Relaxed structures from a DFT study of the reaction O-H* + Zr(NMe2)4 → O-Zr(NMe2)3* + HNMe2 (first ligand exchange) on hydroxylated monoclinic HfO2(001), with 7.6 bridging OH per nm²

They can include metastable forms, forms that only their symmetry keeps from distorting, and reference structures, such as a clean host or a free molecule. Many lattices were held, and may come from another functional. Learned potentials proposed many of the starting structures, and made any amorphous part.

A slab (8 C, 40 H, 32 Hf, 4 N, 72 O and 1 Zr atoms), relaxed in r2SCAN+rVV10 with the first 36 atoms held:
157
Lattice="10.179 0 0 0 10.3684 0 0 0 32.5" pbc="T T F"
H 3.292 1.962 6
H 8.381 1.962 6.001
H 3.289 7.146 6
H 8.379 7.145 6
O 3.831 1.323 6.473
O 8.92 1.323 6.473
O 3.829 6.508 6.472
O 8.919 6.507 6.472
H 0.565 0.193 6.641
H 5.654 0.192 6.641
H 0.564 5.377 6.64
H 5.653 5.374 6.643
O 4.339 3.886 6.775
O 9.429 3.885 6.775
O 4.34 9.069 6.774
O 9.429 9.069 6.774
O 1.188 0.791 7.1
O 6.277 0.791 7.099
O 1.187 5.975 7.099
O 6.276 5.973 7.1
Hf 2.993 4.966 7.691
Hf 8.083 4.966 7.691
Hf 2.994 10.15 7.691
Hf 8.083 10.15 7.691
Hf 5.069 2.405 7.925
Hf 10.159 2.406 7.925
Hf 5.069 7.59 7.924
Hf 10.158 7.59 7.924
O 1.733 3.438 8.218
O 6.823 3.437 8.218
O 1.733 8.621 8.218
O 6.823 8.621 8.218
O 3.591 1.225 9.029
O 8.681 1.225 9.029
O 3.591 6.409 9.028
O 8.681 6.409 9.028
O 4.029 3.89 9.319
O 9.131 3.889 9.299
O 4.032 9.072 9.306
O 9.125 9.068 9.299
O 0.81 1.653 9.828
O 5.897 1.657 9.837
O 0.814 6.832 9.833
O 5.889 6.844 9.843
Hf 2.455 2.78 10.203
Hf 7.556 2.776 10.189
Hf 2.466 7.955 10.198
Hf 7.555 7.952 10.189
Hf 4.693 0.22 10.648
Hf 9.79 0.21 10.639
Hf 4.692 5.404 10.661
Hf 9.801 5.393 10.652
O 6.399 4.291 10.903
O 1.306 9.447 10.925
O 6.392 9.457 10.916
O 1.319 4.28 10.951
O 3.125 1.339 11.592
O 8.22 1.323 11.585
O 3.117 6.518 11.628
O 8.229 6.508 11.586
O 8.719 3.831 11.836
O 8.707 9.019 11.849
O 3.618 3.855 11.905
O 3.623 9.019 11.868
O 0.366 0.885 12.498
O 5.419 0.87 12.537
O 0.362 6.07 12.547
O 5.431 6.061 12.548
Hf 7.143 4.938 12.786
Hf 2.065 10.134 12.803
Hf 7.127 10.119 12.788
Hf 2.074 4.964 12.857
Hf 9.382 2.377 13.226
Hf 9.36 7.577 13.246
Hf 4.266 2.399 13.272
Hf 4.277 7.581 13.282
O 5.988 3.427 13.512
O 0.901 3.467 13.564
O 5.964 8.648 13.581
O 0.862 8.688 13.604
O 7.799 1.257 14.132
O 7.793 6.45 14.137
O 2.709 1.257 14.158
O 2.702 6.477 14.255
O 8.273 3.917 14.365
O 3.173 9.128 14.436
O 8.253 9.112 14.406
O 3.189 3.966 14.551
O 10.101 1.694 15.183
O 4.998 1.775 15.24
O 10.069 6.974 15.234
O 4.978 6.987 15.279
Hf 6.788 2.734 15.44
Hf 1.582 2.869 15.533
Hf 6.778 7.931 15.518
Hf 1.649 7.955 15.489
Hf 8.822 0.201 15.742
Hf 8.882 5.351 15.72
Hf 3.726 0.268 15.758
Hf 3.8 5.465 15.929
O 5.625 4.4 16.047
O 0.363 4.295 16.189
O 5.583 9.63 16.234
O 0.457 9.602 16.301
H 6.203 4.99 16.574
H 1.091 10.269 16.639
O 7.499 1.295 16.69
O 2.439 1.414 16.735
O 7.543 6.471 16.688
H 6.2 10.256 16.67
O 2.237 6.477 16.835
O 7.954 3.83 16.947
O 2.89 9.048 16.904
O 7.998 9.029 16.98
O 2.814 3.957 17.236
H 8.493 3.108 17.287
H 8.553 8.335 17.35
H 3.291 3.154 17.494
H 2.675 8.948 17.837
H 0.214 4.373 17.859
H 4.42 7.96 17.951
N 4.525 5.849 18.168
H 6.029 7.329 18.331
H 0.165 7.713 18.296
H 6.5 5.156 18.487
C 4.955 7.21 18.529
H 5.272 3.895 18.557
H 1.332 2.536 18.817
C 5.477 4.936 18.811
Zr 2.403 5.671 18.826
N 0.375 4.419 18.888
H 9.116 5.969 19.019
H 0.766 9.223 18.981
H 9.758 2.465 19.136
C 0.558 8.166 19.214
C 0.506 3.026 19.336
H 8.544 4.399 19.578
C 9.413 5.066 19.556
H 4.82 7.409 19.606
H 3.848 2.878 19.713
N 1.737 7.457 19.666
H 5.435 5.041 19.905
H 9.931 8.156 19.967
H 0.695 2.999 20.411
H 2.709 9.152 20.489
N 2.883 4.561 20.55
H 9.684 5.336 20.581
C 3.545 3.281 20.682
C 2.356 8.148 20.78
H 2.879 2.536 21.149
H 3.218 7.593 21.159
H 4.447 3.337 21.314
H 1.653 8.284 21.619
C 2.327 4.937 21.839
H 1.746 5.859 21.771
H 1.656 4.151 22.232
H 3.113 5.085 22.599

A slab (8 C, 40 H, 32 Hf, 4 N, 72 O and 1 Zr atoms), relaxed in r2SCAN+rVV10 with the first 36 atoms held:
157
Lattice="10.179 0 0 0 10.3684 0 0 0 32.5" pbc="T T F"
H 3.292 1.962 6
H 8.381 1.962 6.001
H 3.289 7.146 6
H 8.379 7.145 6
O 3.831 1.323 6.473
O 8.92 1.323 6.473
O 3.829 6.508 6.472
O 8.919 6.507 6.472
H 0.565 0.193 6.641
H 5.654 0.192 6.641
H 0.564 5.377 6.64
H 5.653 5.374 6.643
O 4.339 3.886 6.775
O 9.429 3.885 6.775
O 4.34 9.069 6.774
O 9.429 9.069 6.774
O 1.188 0.791 7.1
O 6.277 0.791 7.099
O 1.187 5.975 7.099
O 6.276 5.973 7.1
Hf 2.993 4.966 7.691
Hf 8.083 4.966 7.691
Hf 2.994 10.15 7.691
Hf 8.083 10.15 7.691
Hf 5.069 2.405 7.925
Hf 10.159 2.406 7.925
Hf 5.069 7.59 7.924
Hf 10.158 7.59 7.924
O 1.733 3.438 8.218
O 6.823 3.437 8.218
O 1.733 8.621 8.218
O 6.823 8.621 8.218
O 3.591 1.225 9.029
O 8.681 1.225 9.029
O 3.591 6.409 9.028
O 8.681 6.409 9.028
O 4.036 3.884 9.299
O 9.121 3.888 9.306
O 4.042 9.073 9.298
O 9.118 9.074 9.319
O 5.904 1.647 9.832
O 0.799 1.66 9.843
O 0.807 6.841 9.837
O 5.9 6.836 9.827
Hf 2.466 2.768 10.189
Hf 7.556 2.771 10.198
Hf 2.466 7.961 10.189
Hf 7.545 7.964 10.203
Hf 4.701 5.395 10.639
Hf 9.782 5.405 10.648
Hf 4.711 0.209 10.652
Hf 9.78 0.22 10.661
O 1.302 4.274 10.915
O 6.394 4.261 10.927
O 1.309 9.476 10.901
O 6.408 9.463 10.951
O 3.139 1.324 11.585
O 8.205 1.334 11.628
O 3.13 6.507 11.584
O 8.213 6.523 11.593
O 3.617 3.834 11.848
O 3.629 9.014 11.834
O 8.712 3.835 11.868
O 8.706 9.039 11.905
O 0.34 0.877 12.548
O 5.452 0.887 12.546
O 0.328 6.054 12.536
O 5.456 6.07 12.497
Hf 2.037 4.936 12.787
Hf 7.154 4.951 12.804
Hf 2.052 10.122 12.785
Hf 7.163 10.148 12.858
Hf 4.27 2.392 13.244
Hf 4.292 7.562 13.226
Hf 9.365 2.398 13.282
Hf 9.355 7.583 13.273
O 0.899 8.61 13.509
O 0.874 3.463 13.579
O 5.947 3.509 13.608
O 5.988 8.655 13.567
O 2.704 1.267 14.134
O 2.71 6.442 14.131
O 7.797 6.442 14.161
O 7.79 1.292 14.258
O 3.162 3.929 14.405
O 8.259 3.946 14.436
O 3.183 9.102 14.364
O 8.278 9.15 14.555
O 4.98 1.788 15.232
O 5.012 6.878 15.184
O 10.089 6.958 15.237
O 10.066 1.804 15.276
Hf 1.698 7.918 15.44
Hf 1.687 2.748 15.514
Hf 6.738 2.772 15.488
Hf 6.669 8.056 15.537
Hf 3.794 0.167 15.718
Hf 3.732 5.386 15.741
Hf 8.813 5.457 15.761
Hf 8.889 0.283 15.931
O 0.536 9.588 16.04
O 0.492 4.449 16.229
O 5.452 9.48 16.196
O 5.54 4.409 16.308
H 1.114 10.179 16.566
O 2.454 1.286 16.681
H 1.11 5.076 16.663
H 6.175 5.059 16.67
O 2.408 6.477 16.687
O 7.534 6.612 16.74
O 7.325 1.301 16.844
O 7.975 3.869 16.903
O 2.865 9.014 16.947
O 2.905 3.843 16.979
O 7.906 9.158 17.247
H 3.463 3.145 17.336
H 3.411 8.295 17.283
H 8.372 8.349 17.508
H 7.808 3.709 17.839
H 9.558 2.797 17.892
H 5.301 9.63 17.867
N 9.63 0.691 18.159
H 0.978 2.15 18.282
H 5.352 2.751 18.373
C 10.082 2.053 18.486
H 1.419 10.343 18.471
H 0.173 9.101 18.574
Zr 7.517 0.512 18.834
H 6.322 7.76 18.828
C 0.397 10.143 18.809
N 5.459 9.685 18.896
H 4.13 0.958 19.037
H 6.058 4.177 19.131
H 4.574 7.776 19.191
C 5.788 3.121 19.307
C 5.531 8.293 19.361
H 3.437 9.786 19.543
C 4.35 0.023 19.555
H 9.954 2.283 19.557
H 8.894 7.995 19.631
N 6.929 2.321 19.697
H 0.366 10.264 19.901
H 4.997 3.119 20.076
H 5.749 8.269 20.43
N 8.002 9.698 20.507
H 4.617 0.248 20.592
H 8.014 3.911 20.587
C 8.629 8.398 20.611
C 7.602 2.918 20.836
H 7.955 7.669 21.09
H 8.433 2.294 21.178
H 9.55 8.423 21.218
H 6.917 3.057 21.689
H 6.914 0.64 21.761
C 7.485 10.078 21.81
H 6.814 9.302 22.219
H 8.292 10.216 22.55

A slab (8 C, 40 H, 32 Hf, 4 N, 72 O and 1 Zr atoms), relaxed in r2SCAN+rVV10 with the first 36 atoms held:
157
Lattice="10.179 0 0 0 10.3684 0 0 0 32.5" pbc="T T F"
H 3.292 1.962 6
H 8.381 1.962 6.001
H 3.289 7.146 6
H 8.379 7.145 6
O 3.831 1.323 6.473
O 8.92 1.323 6.473
O 3.829 6.508 6.472
O 8.919 6.507 6.472
H 0.565 0.193 6.641
H 5.654 0.192 6.641
H 0.564 5.377 6.64
H 5.653 5.374 6.643
O 4.339 3.886 6.775
O 9.429 3.885 6.775
O 4.34 9.069 6.774
O 9.429 9.069 6.774
O 1.188 0.791 7.1
O 6.277 0.791 7.099
O 1.187 5.975 7.099
O 6.276 5.973 7.1
Hf 2.993 4.966 7.691
Hf 8.083 4.966 7.691
Hf 2.994 10.15 7.691
Hf 8.083 10.15 7.691
Hf 5.069 2.405 7.925
Hf 10.159 2.406 7.925
Hf 5.069 7.59 7.924
Hf 10.158 7.59 7.924
O 1.733 3.438 8.218
O 6.823 3.437 8.218
O 1.733 8.621 8.218
O 6.823 8.621 8.218
O 3.591 1.225 9.029
O 8.681 1.225 9.029
O 3.591 6.409 9.028
O 8.681 6.409 9.028
O 4.028 3.89 9.315
O 9.13 3.887 9.301
O 4.032 9.071 9.303
O 9.126 9.07 9.3
O 0.814 1.645 9.822
O 5.895 1.657 9.84
O 0.819 6.823 9.828
O 5.889 6.844 9.844
Hf 2.456 2.777 10.201
Hf 7.555 2.775 10.192
Hf 2.466 7.954 10.197
Hf 7.556 7.953 10.189
Hf 4.694 0.216 10.648
Hf 9.786 0.217 10.641
Hf 4.693 5.402 10.658
Hf 9.799 5.395 10.655
O 6.401 4.291 10.904
O 1.299 9.445 10.927
O 6.394 9.458 10.915
O 1.302 4.255 10.969
O 3.124 1.334 11.593
O 8.216 1.322 11.587
O 3.118 6.512 11.623
O 8.224 6.507 11.592
O 8.717 3.832 11.847
O 3.614 3.847 11.89
O 3.619 9.012 11.855
O 8.708 9.018 11.85
O 0.373 0.916 12.498
O 5.414 0.86 12.541
O 0.369 6.089 12.53
O 5.43 6.054 12.548
Hf 7.142 4.938 12.791
Hf 2.062 10.139 12.791
Hf 7.132 10.123 12.787
Hf 2.075 4.964 12.855
Hf 9.383 2.393 13.247
Hf 9.359 7.573 13.249
Hf 4.269 2.401 13.27
Hf 4.275 7.572 13.279
O 5.997 3.414 13.505
O 0.854 3.538 13.646
O 5.963 8.646 13.577
O 0.846 8.703 13.598
O 7.804 1.265 14.133
O 7.787 6.452 14.149
O 2.686 1.277 14.165
O 2.694 6.479 14.245
O 8.271 3.934 14.389
O 3.174 9.139 14.395
O 8.25 9.118 14.405
O 3.193 3.968 14.5
O 10.094 1.723 15.211
O 4.977 1.776 15.244
O 10.076 6.938 15.232
O 4.967 6.991 15.28
Hf 6.77 2.731 15.446
Hf 1.654 2.799 15.532
Hf 6.758 7.945 15.508
Hf 1.656 7.976 15.473
Hf 8.819 0.208 15.745
Hf 8.841 5.375 15.748
Hf 3.725 0.223 15.761
Hf 3.767 5.453 15.943
O 5.619 4.417 16.03
O 5.59 9.637 16.231
O 0.453 9.603 16.281
O 0.375 4.276 16.371
H 6.187 4.993 16.58
H 1.093 10.255 16.643
O 2.406 1.34 16.723
O 7.476 1.284 16.685
O 7.522 6.473 16.687
H 6.207 10.273 16.658
O 2.23 6.514 16.818
O 7.922 3.827 16.942
O 2.891 9.033 16.874
O 7.986 9.028 16.968
O 2.837 3.874 17.073
H 8.478 3.14 17.324
H 0.636 4.494 17.334
H 3.341 3.133 17.43
H 8.547 8.354 17.362
H 4.585 7.892 17.834
H 2.554 8.829 17.805
N 4.445 5.803 18.178
H 6.112 7.118 18.301
H 10.163 7.778 18.327
H 4.96 3.761 18.437
C 5.03 7.127 18.475
H 6.307 4.874 18.623
C 5.236 4.744 18.826
H 9.191 5.965 18.926
Zr 2.386 6.147 18.932
H 0.15 9.443 18.881
H 0.601 2.639 19.013
N 0.76 4.763 19.041
C 0.396 8.401 19.133
H 8.889 4.254 19.178
N 1.83 8.189 19.241
H 2.195 3.258 19.449
C 9.571 5.074 19.435
H 4.88 7.428 19.522
C 1.124 3.447 19.555
H 5.091 4.717 19.908
H 2.235 10.124 19.984
H 10.035 8.151 20.063
C 2.392 9.066 20.255
H 3.467 8.901 20.353
H 9.469 5.239 20.522
H 0.87 3.348 20.621
N 3.113 6.002 20.904
H 1.005 6.075 21.189
H 5.199 6.224 21.161
H 1.934 8.911 21.244
C 4.281 6.138 21.742
C 1.937 6.005 21.764
H 1.864 5.091 22.376
H 4.4 5.279 22.425
H 4.21 7.038 22.378
H 1.945 6.862 22.456

A slab (8 C, 40 H, 32 Hf, 4 N, 72 O and 1 Zr atoms), relaxed in r2SCAN+rVV10 with the first 36 atoms held:
157
Lattice="10.179 0 0 0 10.3684 0 0 0 32.5" pbc="T T F"
H 3.292 1.962 6
H 8.381 1.962 6.001
H 3.289 7.146 6
H 8.379 7.145 6
O 3.831 1.323 6.473
O 8.92 1.323 6.473
O 3.829 6.508 6.472
O 8.919 6.507 6.472
H 0.565 0.193 6.641
H 5.654 0.192 6.641
H 0.564 5.377 6.64
H 5.653 5.374 6.643
O 4.339 3.886 6.775
O 9.429 3.885 6.775
O 4.34 9.069 6.774
O 9.429 9.069 6.774
O 1.188 0.791 7.1
O 6.277 0.791 7.099
O 1.187 5.975 7.099
O 6.276 5.973 7.1
Hf 2.993 4.966 7.691
Hf 8.083 4.966 7.691
Hf 2.994 10.15 7.691
Hf 8.083 10.15 7.691
Hf 5.069 2.405 7.925
Hf 10.159 2.406 7.925
Hf 5.069 7.59 7.924
Hf 10.158 7.59 7.924
O 1.733 3.438 8.218
O 6.823 3.437 8.218
O 1.733 8.621 8.218
O 6.823 8.621 8.218
O 3.591 1.225 9.029
O 8.681 1.225 9.029
O 3.591 6.409 9.028
O 8.681 6.409 9.028
O 4.028 3.89 9.318
O 9.131 3.888 9.298
O 4.032 9.072 9.304
O 9.126 9.069 9.297
O 0.811 1.651 9.824
O 5.894 1.661 9.84
O 0.816 6.829 9.829
O 5.887 6.847 9.844
Hf 2.455 2.779 10.202
Hf 7.555 2.778 10.19
Hf 2.466 7.956 10.197
Hf 7.557 7.953 10.188
Hf 4.693 0.219 10.648
Hf 9.79 0.212 10.639
Hf 4.693 5.404 10.66
Hf 9.8 5.394 10.651
O 6.403 4.298 10.898
O 1.306 9.449 10.923
O 6.395 9.462 10.909
O 1.313 4.27 10.956
O 3.125 1.34 11.593
O 8.22 1.324 11.584
O 3.118 6.518 11.624
O 8.227 6.508 11.587
O 8.718 3.834 11.837
O 8.709 9.017 11.845
O 3.615 3.853 11.904
O 3.622 9.02 11.864
O 0.371 0.898 12.497
O 5.411 0.859 12.542
O 0.366 6.078 12.534
O 5.426 6.053 12.553
Hf 7.143 4.939 12.79
Hf 2.066 10.138 12.801
Hf 7.129 10.12 12.782
Hf 2.075 4.968 12.854
Hf 9.382 2.384 13.229
Hf 9.36 7.573 13.245
Hf 4.263 2.396 13.272
Hf 4.279 7.584 13.279
O 5.999 3.406 13.49
O 0.879 3.504 13.598
O 5.973 8.639 13.568
O 0.862 8.689 13.595
O 7.799 1.259 14.126
O 7.798 6.451 14.141
O 2.703 1.259 14.162
O 2.702 6.479 14.249
O 8.277 3.924 14.371
O 3.174 9.136 14.43
O 8.256 9.114 14.398
O 3.182 3.967 14.547
O 10.09 1.712 15.187
O 4.984 1.789 15.248
O 10.085 6.956 15.229
O 4.973 7.002 15.274
Hf 6.783 2.734 15.429
Hf 6.781 7.928 15.507
Hf 1.654 7.972 15.478
Hf 1.572 2.881 15.552
Hf 8.819 0.206 15.732
Hf 8.893 5.341 15.742
Hf 3.716 0.272 15.766
Hf 3.8 5.464 15.914
O 5.649 4.446 15.972
O 5.582 9.638 16.21
O 0.349 4.276 16.299
O 0.47 9.627 16.258
H 6.228 5.045 16.492
H 1.098 10.286 16.622
H 6.2 10.267 16.644
O 7.489 1.289 16.68
O 2.423 1.422 16.737
O 7.539 6.46 16.686
O 2.262 6.505 16.829
O 7.924 3.816 16.941
O 2.887 9.052 16.908
O 7.992 9.027 16.963
O 2.812 3.972 17.221
H 8.484 3.105 17.27
H 8.529 8.335 17.361
H 3.309 3.186 17.487
H 4.642 7.885 17.757
H 2.67 8.856 17.831
H 0.491 4.14 17.994
H 10.137 7.385 18.005
N 4.505 5.81 18.154
H 5.139 3.792 18.266
H 6.109 7.172 18.448
H 6.415 4.963 18.527
C 5.012 7.157 18.48
H 0.159 9.035 18.606
C 5.358 4.756 18.729
Zr 2.395 5.797 18.819
C 0.203 7.977 18.9
N 0.599 4.258 19.031
H 9.092 5.54 18.953
H 1.881 2.58 19.147
H 0.17 2.213 19.424
H 8.726 3.887 19.449
N 1.499 7.6 19.42
C 9.462 4.694 19.535
H 4.71 7.503 19.481
C 0.964 2.951 19.606
H 9.576 7.811 19.637
H 5.225 4.63 19.803
H 1.907 9.529 20.184
C 1.855 8.477 20.517
H 9.524 4.991 20.585
H 1.106 3.045 20.684
N 3.174 5.62 20.775
H 2.828 8.205 20.931
H 5.218 6.148 20.971
H 1.104 5.396 21.17
H 1.111 8.446 21.331
C 4.35 5.892 21.575
C 2.058 5.467 21.696
H 4.622 5.03 22.206
H 2.161 4.564 22.32
H 4.168 6.736 22.263
H 1.975 6.327 22.381

A slab (8 C, 40 H, 32 Hf, 4 N, 72 O and 1 Zr atoms), relaxed in r2SCAN+rVV10 with the first 36 atoms held:
157
Lattice="10.179 0 0 0 10.3684 0 0 0 32.5" pbc="T T F"
H 3.292 1.962 6
H 8.381 1.962 6.001
H 3.289 7.146 6
H 8.379 7.145 6
O 3.831 1.323 6.473
O 8.92 1.324 6.473
O 3.829 6.508 6.472
O 8.919 6.507 6.472
H 0.565 0.193 6.641
H 5.654 0.192 6.641
H 0.564 5.377 6.64
H 5.653 5.374 6.643
O 4.339 3.886 6.775
O 9.429 3.885 6.775
O 4.34 9.07 6.774
O 9.429 9.07 6.774
O 1.188 0.791 7.1
O 6.277 0.791 7.099
O 1.187 5.975 7.099
O 6.276 5.973 7.1
Hf 2.993 4.966 7.691
Hf 8.083 4.966 7.691
Hf 2.994 10.15 7.691
Hf 8.083 10.15 7.691
Hf 5.069 2.406 7.925
Hf 10.158 2.406 7.924
Hf 5.069 7.59 7.924
Hf 10.158 7.59 7.924
O 1.733 3.438 8.218
O 6.823 3.437 8.218
O 1.733 8.621 8.218
O 6.823 8.621 8.218
O 3.591 1.225 9.029
O 8.681 1.225 9.029
O 3.592 6.409 9.028
O 8.681 6.409 9.028
O 4.034 3.886 9.298
O 9.124 3.886 9.296
O 4.039 9.075 9.305
O 9.127 9.076 9.309
O 0.802 1.659 9.847
O 5.892 1.662 9.843
O 0.806 6.843 9.837
O 5.893 6.846 9.843
Hf 2.47 2.766 10.191
Hf 7.561 2.765 10.19
Hf 2.46 7.968 10.195
Hf 7.549 7.967 10.198
Hf 4.69 5.396 10.642
Hf 9.784 5.397 10.639
Hf 4.709 0.212 10.657
Hf 9.797 0.212 10.665
O 1.304 4.267 10.915
O 6.392 4.266 10.911
O 1.324 9.482 10.923
O 6.423 9.493 10.914
O 3.13 1.321 11.609
O 8.212 1.323 11.622
O 3.122 6.515 11.585
O 8.215 6.511 11.581
O 3.614 3.819 11.844
O 8.706 3.819 11.84
O 3.634 9.026 11.854
O 8.721 9.027 11.868
O 0.336 6.045 12.522
O 5.415 6.033 12.526
O 0.341 0.866 12.576
O 5.438 0.863 12.568
Hf 2.047 4.934 12.782
Hf 7.137 4.943 12.768
Hf 2.081 10.14 12.835
Hf 7.164 10.136 12.833
Hf 4.286 7.591 13.229
Hf 9.394 7.589 13.237
Hf 4.248 2.375 13.268
Hf 9.343 2.388 13.27
O 6.06 8.55 13.455
O 0.944 8.593 13.501
O 0.839 3.484 13.595
O 5.934 3.485 13.598
O 2.723 6.45 14.132
O 7.816 6.449 14.122
O 2.684 1.29 14.199
O 7.767 1.282 14.236
O 3.152 3.948 14.38
O 8.237 3.951 14.368
O 3.219 9.155 14.436
O 8.322 9.145 14.473
O 5.006 6.936 15.212
O 10.102 6.94 15.214
O 4.922 1.83 15.291
O 9.987 1.842 15.322
Hf 1.721 7.919 15.437
Hf 6.78 7.899 15.403
Hf 1.654 2.756 15.505
Hf 6.711 2.775 15.466
Hf 3.748 5.388 15.728
Hf 8.855 5.394 15.709
Hf 8.888 0.234 15.914
O 5.618 9.586 15.903
Hf 3.755 0.244 15.96
O 0.54 9.6 16.031
H 6.177 10.327 16.235
O 0.471 4.419 16.31
O 5.598 4.444 16.301
H 1.118 10.255 16.504
O 2.213 1.26 16.713
H 1.111 5.05 16.712
H 6.233 5.103 16.668
O 2.403 6.448 16.675
O 7.52 6.455 16.667
O 7.23 1.205 16.763
O 2.903 3.841 16.895
O 8.039 3.774 16.884
O 2.873 8.953 16.947
O 7.804 9.002 17.02
H 8.774 3.172 17.057
H 3.437 3.236 17.419
H 3.255 8.27 17.503
H 8.232 8.269 17.483
H 5.062 2.696 17.998
N 9.338 0.449 18.219
N 4.782 0.592 18.212
H 0.775 1.83 18.367
H 5.702 7.738 18.367
H 9.342 2.571 18.485
H 9.8 8.745 18.517
C 4.527 1.976 18.629
H 3.442 2.171 18.615
H 1.013 9.82 18.562
Zr 7.084 0.212 18.709
C 9.932 1.692 18.738
C 10.131 9.739 18.83
H 7.395 3.218 19.052
H 4.21 9.096 19.089
H 2.992 0.008 19.211
H 6.907 6.729 19.164
C 4.071 10.166 19.233
C 6.228 7.581 19.317
H 4.846 2.157 19.662
N 6.931 8.778 19.724
H 9.969 1.669 19.838
H 10.072 9.781 19.928
C 7.285 2.956 20.108
H 5.477 7.283 20.068
H 4.432 0.041 20.245
N 7.079 1.529 20.294
H 6.425 3.527 20.495
H 8.178 3.314 20.642
H 8.444 7.71 20.751
C 7.711 8.517 20.918
H 8.268 9.404 21.234
C 6.75 1.251 21.679
H 6.484 0.203 21.822
H 7.073 8.207 21.762
H 5.888 1.859 21.999
H 7.583 1.496 22.358

A slab (6 C, 33 H, 32 Hf, 3 N, 72 O and 1 Zr atoms), relaxed in r2SCAN+rVV10 with the first 36 atoms held:
147
Lattice="10.179 0 0 0 10.3684 0 0 0 32.5" pbc="T T F"
H 3.292 1.962 6
H 8.381 1.962 6.001
H 3.289 7.146 6
H 8.379 7.145 6
O 3.831 1.323 6.473
O 8.92 1.323 6.473
O 3.829 6.508 6.472
O 8.919 6.507 6.472
H 0.565 0.193 6.641
H 5.654 0.192 6.641
H 0.564 5.377 6.64
H 5.653 5.374 6.643
O 4.339 3.886 6.775
O 9.429 3.885 6.775
O 4.34 9.069 6.774
O 9.429 9.069 6.774
O 1.188 0.791 7.1
O 6.277 0.791 7.099
O 1.187 5.975 7.099
O 6.276 5.973 7.1
Hf 2.993 4.966 7.691
Hf 8.083 4.966 7.691
Hf 2.994 10.15 7.691
Hf 8.083 10.15 7.691
Hf 5.069 2.405 7.925
Hf 10.159 2.406 7.925
Hf 5.069 7.59 7.924
Hf 10.158 7.59 7.924
O 1.733 3.438 8.218
O 6.823 3.437 8.218
O 1.733 8.621 8.218
O 6.823 8.621 8.218
O 3.591 1.225 9.029
O 8.681 1.225 9.029
O 3.591 6.409 9.028
O 8.681 6.409 9.028
O 4.036 3.888 9.31
O 9.12 3.888 9.313
O 4.033 9.071 9.301
O 9.123 9.069 9.302
O 0.814 1.644 9.824
O 5.899 1.652 9.83
O 0.812 6.826 9.828
O 5.901 6.832 9.838
Hf 2.464 2.771 10.194
Hf 7.545 2.781 10.203
Hf 2.463 7.952 10.188
Hf 7.556 7.956 10.196
Hf 4.695 0.218 10.643
Hf 9.783 0.219 10.646
Hf 4.712 5.395 10.663
Hf 9.783 5.402 10.654
O 1.298 4.264 10.934
O 1.29 9.439 10.931
O 6.389 9.451 10.925
O 6.398 4.268 10.959
O 3.126 1.325 11.583
O 8.212 1.332 11.593
O 3.132 6.511 11.596
O 8.216 6.509 11.605
O 3.612 9.024 11.847
O 3.62 3.835 11.869
O 8.71 3.85 11.886
O 8.709 9.013 11.858
O 0.351 0.904 12.51
O 5.445 0.896 12.518
O 0.363 6.086 12.525
O 5.443 6.069 12.554
Hf 2.048 4.943 12.799
Hf 2.041 10.133 12.793
Hf 7.143 10.129 12.796
Hf 7.173 4.962 12.865
Hf 4.27 7.589 13.239
Hf 4.296 2.394 13.259
Hf 9.351 2.4 13.265
Hf 9.352 7.563 13.272
O 0.868 3.486 13.59
O 5.973 3.495 13.612
O 0.849 8.682 13.626
O 5.937 8.682 13.587
O 2.725 1.263 14.131
O 7.78 1.28 14.154
O 2.687 6.464 14.168
O 7.804 6.487 14.188
O 3.171 3.94 14.431
O 3.158 9.124 14.399
O 8.248 9.13 14.396
O 8.294 3.969 14.502
O 10.097 1.681 15.184
O 4.934 6.975 15.244
O 4.991 1.769 15.256
O 10.088 6.934 15.287
Hf 1.621 2.753 15.482
Hf 6.78 2.777 15.523
Hf 1.666 7.942 15.49
Hf 6.749 7.917 15.497
Hf 3.742 0.219 15.746
Hf 3.766 5.399 15.728
Hf 8.818 0.191 15.752
Hf 8.913 5.408 16.036
O 5.551 4.425 16.269
O 0.492 9.594 16.288
O 5.552 9.581 16.299
O 0.5 4.211 16.368
H 6.192 5.114 16.614
O 2.401 1.3 16.686
O 7.475 1.264 16.693
O 2.346 6.392 16.741
O 7.291 6.401 16.679
H 1.112 10.236 16.7
H 6.182 10.203 16.724
O 2.911 8.989 16.941
O 7.997 8.976 16.922
O 2.97 3.834 17.024
O 7.939 3.784 17.043
H 3.532 3.152 17.41
H 8.534 8.339 17.4
H 3.523 8.381 17.369
H 8.424 3.082 17.489
H 10.136 2.078 17.776
H 0.427 7.923 17.936
Zr 1.417 4.905 18.204
N 9.675 6.012 18.261
C 10.049 7.367 18.691
C 0.107 2.062 18.861
H 4.374 7.039 19.007
H 9.163 7.961 18.97
H 0.678 1.148 19.095
H 8.477 4.488 19.153
H 2.725 7.669 19.247
H 9.296 1.961 19.343
N 0.792 3.257 19.301
C 8.736 5.532 19.297
H 7.808 6.122 19.261
H 4.833 4.691 19.475
N 2.907 5.588 19.517
C 3.444 6.926 19.602
H 0.481 7.348 19.611
H 3.502 3.607 19.939
C 3.876 4.632 20.026
H 9.175 5.644 20.3
H 3.71 7.19 20.638
C 0.936 3.219 20.748
H 1.516 2.341 21.076
H 1.435 4.118 21.117
H 4.106 4.81 21.089
H 10.129 3.155 21.237
